Simulation summary

compound, case, theory, remark, "Ge 3d5/2 BE (vs. E_vac of the adsorbate-free surface, one-point calibration to experiment) [eV]", ΔBE(Ge 3d5/2) vs. the substrate peak [eV]
bare Ge(100) slab with p(2×2) dimer buckling, "surface Ge atom (bonded to 2 Ge, and to C of the adsorbate; level with the adsorbate-free surface's top heavy atom) beside reacted CH2 (inserted into a surface Ge-Ge bond), adsorbed at a surface density of 0.78 × 10¹⁴ per cm²", HSE06 ΔSCF on r²SCAN+rVV10 geometries, a 3p hole stands in for the 3d one; other products may be lower, 33.50, -0.32